At the HSE06 level, the (V_O–Mg_In) defect complex in bixbyite In₂O₃ shows a binding energy (positive if they attract) (Fermi level at mid-gap) of 1.09 eV, a binding energy (positive if they attract) (Fermi level at the conduction band's bottom) of 1.01 eV and a binding energy (positive if they attract) (between neutral defects) of 2.85 eV. According to r2SCAN with HSE06 band edges, Inᵢ in normal spinel MgIn₂S₄ (remark: further charges may be stable) has a zero phonon line (hole capture at charge +2) of 1.43 eV, a relaxation energy (hole capture at charge +2) of 0.40 eV, a mean phonon energy (hole capture at charge +2) of 35 meV, a lower bound on the Huang Rhys factor (hole capture at charge +2) of 11.7, a classical barrier to nonradiative capture (hole capture at charge +2) of 0.65 eV and an emission peak if radiative (hole capture at charge +2) of 1.02 eV. According to r2SCAN, the (121) surface of SrAu2O4 [I41/a] (ending in Au over O) has a work function of 5.67 eV. At the r2SCAN level, the La₂Ni₃Ru(011̄2) surface [R3̄m, No. 166] (outermost layer a half layer of Ni, subsurface La) shows an outer atoms move out from slab middle (Ni) of -0.36 Å. According to r2SCAN with HSE06 band edges, Sb_Ga in GaAs has an emission width at 300 K (electron capture at charge +2) of 0.26 eV. According to r2SCAN with HSE06 band edges, interstitial Mg in wolframite-type MgWO4 [P2/c] (remark: further charges may be stable) has a unpaired electrons (charge +2) of 0.00, a unpaired electrons (charge +1) of 1 and a unpaired electrons (charge 0) of 2. At the r2SCAN with HSE06 band edges level, Hᵢ in SrCuTeF [P4/nmm, No. 129] shows a unpaired electrons (charge +1) of 0.00, a unpaired electrons (charge 0) of 1 and a unpaired electrons (charge -1) of 0.00. At the PBE0 level, the (P_Si–N_O) defect complex in alpha-quartz SiO₂ [P3₂21, No. 154] shows a transition level above valence band (+1/0) of 2.04 eV. According to r2SCAN+rVV10, the C₁₂H₈Cl₂FeN₄(010) surface [P2₁/c, No. 14] (outermost layer N, subsurface H, CH, N and C and, on the other side, outermost layer Cl, subsurface Fe) has a mean surface energy of 0.30 J/m², an empty surface states below conduction bottom of 0.13 eV and a mean tensile surface stress averaged over directions of 0.1 N/m. According to r2SCAN, a neutral Mg vacancy in AgMg2InS4 [I-42m] (Mg-rich) has a unrelaxed formation energy of 6.08 eV and a change of net moment of 2 μB. According to r2SCAN+rVV10, the Mg₃Se₂S(010) surface [Cc, No. 9] (outermost layer Mg₂Se₂, subsurface Mg₂SeS and, on the other side, outermost layer Mg₂SeS, subsurface Mg₂SeS) has a mean surface energy of 0.67 J/m² and a mean tensile surface stress averaged over directions of 0.1 N/m. According to r2SCAN with HSE06 band edges, F on S's site in AuGaS2 [Cc] (site 4a at 0.17 0.38 0.18) (remark: further charges may be stable) has a transition level above valence band (+1/-1) of 0.96 eV, a transition level below conduction band (+1/-1) of 1.19 eV, a transition level above valence band (-1/-3) of 1.98 eV and a transition level below conduction band (-1/-3) of 0.17 eV.